First-principles data

Co2MnFe (P4/mmm)
functional: r2SCAN meta-GGA
remark: doubtful
alloy formation enthalpy from the Pm-3m parent compounds CoFe and CoMn: -31.10 meV per atom

Co4Mn3Fe (Im-3m)
functional: DFT (PBEsol)
alloy formation enthalpy from the Pm-3m parent compounds CoFe and CoMn: 1.683 meV per atom
Poisson's ratio from the Hill-averaged bulk and shear moduli: 0.281
longitudinal wave speed c_L in a polycrystal: 6.633 km/s
shear sound speed (polycrystalline): 3.662 km/s
Debye temperature Θ_D from the average sound velocity: 544.5 K